At the ωB97M-V//r2SCAN+rVV10 level, the reaction Al* + F* + SiI4(g) → AlI* + SiFI3(g) at a top Al atom (originally bonded to 5 F) on (11-20) facet of α-AlF3 (1.39 nm^2 surface supercell) (remark: not checked against measurements) shows a ligand-uptake reaction energy of -0.27 eV.

At the r2SCAN+rVV10 level, the reaction Hf(py)* + pyridine(g) → Hf(py)2* (py = pyridine) at a top Hf atom (originally bonded to 6 F; already out on the surface, 6.3 Å from its lattice site) on fluorinated monoclinic HfO2(-111), with 18.3 F per nm² (in a rebuilt form of the surface, 1.31 nm² cell) (remark: not checked against measurements; crowded by its periodic images; the surface has many rebuilt forms, and lower ones may exist; the surface is metastable, as it has a lower form) shows a ligand-uptake reaction energy of -1.80 eV.

At the ωB97M-V//r2SCAN+rVV10 level, the reaction Ga(OCH3)2* + F* + Si(CH3)3(OCH3)(g) → Ga(OCH3)3* + SiF(CH3)3(g) at the added Ga atom (originally bonded to 6 F) on GaF3(01-12) with one added GaF3 unit (2.01 nm² cell) (remark: not checked against measurements) shows a ligand-uptake reaction energy of -0.67 eV.